Task: estimate the HSE06-D3(BJ)//r2SCAN+rVV10 result for the reaction O-H* + Hf(NMe2)4 → O-Hf(NMe2)3* + HNMe2 (first ligand exchange) on GaAs(110) with Ga-OH and As-H surface groups, one on each top Ga and As atom (surface cell area 1.35 nm²) (remark: not checked against measurements).
Answer: reactant adsorption energy (negative if bound) -1.30 eV, net reaction energy including product desorption, from separated reactants to separated products -1.49 eV, energy of the adsorbed products relative to the separated reactants, before desorption -2.06 eV and energy needed to release the adsorbed product into the gas phase 0.57 eV

Task: estimate the rev-vdW-DF2//r2SCAN+rVV10 result for the reaction SiH3CH3(g) → SiH2CH3* + H* (dissociative adsorption; SiH2CH3 goes to the C atom and H to the Si atom) at the two atoms of one dimer (bare Si and bare C) on bare Si(001)-2×1 surface (surface cell area 2.36 nm²) (remark: not checked against measurements).
Answer: reactant adsorption energy (negative if bound) -0.36 eV and reaction energy relative to the separated reactants -2.14 eV

Task: estimate the rev-vdW-DF2//r2SCAN+rVV10 result for the ligand transfer F* + Si(CH3)4 → CH3* + SiF(CH3)3, which hands CH3 to a top Hf atom (originally bonded to 5 F and 3 O) on m-HfO$_2$($\bar{1}$11) fluorinated to 18.3 F per nm² (surface unit cell of 1.31 nm²) (remark: not checked against measurements; the starting site has a lower form; the surface is metastable, as it has a lower form).
Answer: reactant adsorption energy before reaction (negative means binding) -0.30 eV and ΔE$_{rxn}$ (separated reactants → separated products, lowest-energy surface configuration found) 0.74 eV

Q: What does RPBE//r2SCAN+rVV10 give for the reaction NH3(g) → NH2* + H* (dissociative adsorption; NH2 goes to the Ga rest atom and H to the Ga adatom) at an adatom and the nearest rest atom (bare Ga and bare Ga) on clean Ga-adatom GaN(0001)-(2×2) surface (surface cell area 1.05 nm²) (remark: not checked against measurements)?
A: The reactant adsorption energy (negative if bound) is -1.03 eV and the reaction energy relative to the separated reactants is -0.56 eV.

Q: What does ωB97M-V//r2SCAN+rVV10 with a CCSD(T) cluster correction give for the reaction N-Zr(NMe2)3* + NH3 → N-Zr(NH2)(NMe2)2* + HNMe2 (co-reactant's ligand exchange; following N-H* + Zr(NMe2)4 → N-Zr(NMe2)3* + HNMe2; the grafted Zr is bonded to one NH and one NH2 of the surface) on (0001) surface of β-Si$_3$N$_4$ covered by 6.0 NH$_2$ and 6.0 NH per nm² (surface cell area 1.50 nm²) (remark: not checked against measurements)?
A: The reactant adsorption energy (negative if bound) is -0.63 eV, the net reaction energy including product desorption, from separated reactants to separated products is 0.34 eV, the energy of the adsorbed products relative to the separated reactants, before desorption is -0.41 eV and the energy needed to release the adsorbed product into the gas phase is 0.75 eV.

Q: What does r2SCAN+rVV10 give for the reaction O-H* + Hf(NEtMe)4 → O-Hf(NEtMe)3* + HNEtMe (first ligand exchange) on hydroxylated α-Al2O3(0001), with 5.1 terminal OH and 5.1 bridging OH per nm² (1.37 nm² cell) (remark: not checked against measurements)?
A: The reactant adsorption energy (negative if bound) is -0.97 eV, the net reaction energy including product desorption, from separated reactants to separated products is -1.45 eV, the reaction energy from separated reactants to separated products, best site found is -1.53 eV, the energy of the adsorbed products relative to the separated reactants, before desorption is -1.96 eV and the energy needed to release the adsorbed product into the gas phase is 0.51 eV.

Q: What does HSE06-D3(BJ)//r2SCAN+rVV10 with a CCSD(T) cluster correction give for the reaction Sb(CH3)3(g) → Sb(CH3)2* + CH3* (dissociative adsorption) at two bonded surface atoms (bare Si and bare Si) on otherwise hydrogen-terminated Si(110) surface (surface cell area 1.25 nm²) (remark: not checked against measurements)?
A: The reactant adsorption energy (negative if bound) is -1.39 eV and the reaction energy relative to the separated reactants is -2.76 eV.

Task: estimate the ωB97M-V//r2SCAN+rVV10 result for the reaction O-H* + AlMe2(OiPr) → O-AlMe(OiPr)* + CH4 (first ligand exchange) on β-Ga$_2$O$_3$(010), hydroxylated, terminal OH 5.8 nm⁻², bridging OH 5.8 nm⁻² (surface cell area 1.37 nm²) (remark: not checked against measurements).
Answer: reactant adsorption energy (negative if bound) -2.14 eV, net reaction energy including product desorption, from separated reactants to separated products -3.62 eV, reaction energy from separated reactants to separated products, best site found -3.93 eV, energy of the adsorbed products relative to the separated reactants, before desorption -3.76 eV and energy needed to release the adsorbed product into the gas phase 0.14 eV

Task: estimate the RPBE//r2SCAN+rVV10 result for the etch step (*O)Si(OH)3 + H2O(g) → *OH + Si(OH)4(g) (H2O breaking the last Si-O back bond, with a neighbouring group of the surface as the proton's relay; once the site has reacted with 2 H2O) on amorphous SiO2 with 4.1 OH per nm² (at the Si that starts bonded to O at 1.61, O at 1.61, O at 1.63 and O at 1.65 Å, whose 1.63 Å bond breaks, 1.45 nm² cell) (remark: not checked against measurements; one patch of a glass that a learned potential made; one site of one small amorphous model; the surface is metastable, as it has a lower form).
Answer: E$_{ads}$ of the reactant (negative if bound) -0.13 eV, reaction energy ΔE$_r$ (free reactants → free products) 0.07 eV, ΔE$_{rxn}$ (separated reactants → separated products, best site found) -0.08 eV, reaction energy before product desorption (relative to isolated reactants) -0.04 eV and energy required to desorb the volatile reaction product 0.11 eV

Task: estimate the RPBE//r2SCAN+rVV10 result for the reaction SiH2Cl2(g) → SiHCl2* + H* (dissociative adsorption; SiHCl2 goes to the Ge atom and H to the Si atom) at the two atoms of one dimer (bare Ge and bare Si) on bare Ge(001)-2×1 surface (surface cell area 2.56 nm²) (remark: not checked against measurements).
Answer: reactant adsorption energy (negative if bound) 0.40 eV and reaction energy relative to the separated reactants -1.07 eV

Q: What does rev-vdW-DF2//r2SCAN+rVV10 give for the ligand transfer O* + CCl4 → O-CCl3* + Cl*, which hands Cl to a top Zr atom (originally bonded to 6 O) on unmodified ($\bar{1}$11) face of monoclinic-phase ZrO$_2$ (surface unit cell of 1.33 nm²) (remark: not checked against measurements)?
A: The reactant adsorption energy before reaction (negative means binding) is -0.65 eV.

Task: estimate the RPBE//r2SCAN+rVV10 result for the ligand transfer F* + TiCl4 → Cl* + TiFCl3, which hands Cl to a top La atom (originally bonded to 9 F) on LaF3(0001) (1.33 nm² cell) (remark: not checked against measurements).
Answer: reactant adsorption energy before reaction (negative means binding) 0.19 eV

Q: What does rev-vdW-DF2//r2SCAN+rVV10 give for the reaction SiH4(g) + Cl* → H* + SiH3Cl(g) (exchange with a surface group; the two bonds swap partners) at a surface Sn atom next to Ge on Cl-covered Ge(001)-2×1 (2.56 nm² cell) (remark: not checked against measurements)?
A: The reactant adsorption energy (negative if bound) is -0.15 eV, the net reaction energy including product desorption, from separated reactants to separated products is -0.03 eV, the energy of the adsorbed products relative to the separated reactants, before desorption is -0.08 eV and the energy needed to release the adsorbed product into the gas phase is 0.04 eV.

Task: estimate the r2SCAN+rVV10 result for the reaction Ge2H6(g) → GeH3* + GeH3* (dissociative adsorption) at the two atoms of one dimer (bare Ge and bare Ge) on otherwise hydrogen-covered Ge$_{0.875}$Sn$_{0.125}$(001)-(2×1) surface, epitaxially strained to the Ge lattice parameter (−1.9%) (surface cell area 2.56 nm²) (remark: not checked against measurements; one random arrangement of the alloy).
Answer: reactant adsorption energy (negative if bound) -0.54 eV and reaction energy relative to the separated reactants -2.01 eV

Q: What does rev-vdW-DF2//r2SCAN+rVV10 give for the ligand transfer F* + TiCl4 → Cl* + TiFCl3, which hands Cl to a top Al atom (originally bonded to 5 F) on (11$\bar{2}$0)-oriented α-AlF$_3$ (surface unit cell of 1.39 nm²) (remark: not checked against measurements; a ligand has nearly transferred in the adsorbed state)?
A: The reactant adsorption energy before reaction (negative means binding) is -1.24 eV.

Q: What does r2SCAN+rVV10 give for the reaction O-Ti(NMe2)3* + H2O → O-Ti(NMe2)2(OH)* + HNMe2 (co-reactant's ligand exchange; following O-H* + Ti(NMe2)4 → O-Ti(NMe2)3* + HNMe2; the grafted Ti is bonded to two O of the surface) on amorphous InGaZnO$_4$ with 6.9 OH/nm² (surface cell area 1.16 nm²) (remark: not checked against measurements; one patch of a glass that a learned potential made)?
A: The reactant adsorption energy (negative if bound) is -1.02 eV, the net reaction energy including product desorption, from separated reactants to separated products is 0.05 eV, the reaction energy from separated reactants to separated products, best site found is -0.64 eV, the energy of the adsorbed products relative to the separated reactants, before desorption is -0.63 eV and the energy needed to release the adsorbed product into the gas phase is 0.67 eV.

Task: estimate the r2SCAN+rVV10 result for the reaction SiHCl3(g) → SiHCl2* + Cl* (dissociative adsorption) at the two atoms of one dimer (bare Si and bare Si) on otherwise H-covered Si(001)-2×1, with one P atom in the nearest like top site that isn't bonded to the site (no H on P, 2.36 nm² cell) (remark: not checked against measurements).
Answer: reactant adsorption energy (negative if bound) -0.38 eV and reaction energy relative to the separated reactants -2.42 eV

Q: What does r2SCAN+rVV10 give for the etch step O2(g) → 2 O (each on 3 Ru) (O2 breaking its O-O bond) on bare Ru(0001) surface (surface unit cell of 1.01 nm²) (remark: not checked against measurements)?
A: The reactant adsorption energy before reaction (negative means binding) is -2.28 eV and the reaction energy from the separated reactants to the product is -5.82 eV.

Task: estimate the HSE06-D3(BJ)//r2SCAN+rVV10 result for the reaction O-H* + MgCp2 → O-Mg(C5H5)* + CpH (first ligand exchange) on hydroxylated MgO(111) whose bridging OH density is 13.1 nm⁻² (surface cell area 0.91 nm²) (remark: not checked against measurements).
Answer: reactant adsorption energy (negative if bound) -1.96 eV, net reaction energy including product desorption, from separated reactants to separated products -1.07 eV, energy of the adsorbed products relative to the separated reactants, before desorption -1.52 eV and energy needed to release the adsorbed product into the gas phase 0.45 eV

Task: estimate the r2SCAN+rVV10 result for the reaction Si2H6(g) → Si2H5* + H* (dissociative adsorption) at the two atoms of one dimer (bare Ge and bare Ge) on adsorbate-free Ge(001)-(2×1) strained biaxially by +1.5% in the surface plane (surface cell area 2.64 nm²) (remark: not checked against measurements).
Answer: reactant adsorption energy (negative if bound) -0.55 eV and reaction energy relative to the separated reactants -1.80 eV

Task: estimate the r2SCAN+rVV10 result for the ligand transfer O* + SiF4 → O-SiF3* + F*, which hands F to a top In atom (originally bonded to 5 O) on clean bixbyite In$_2$O$_3$(111) (surface unit cell of 1.78 nm²) (remark: not checked against measurements).
Answer: reactant adsorption energy before reaction (negative means binding) -1.36 eV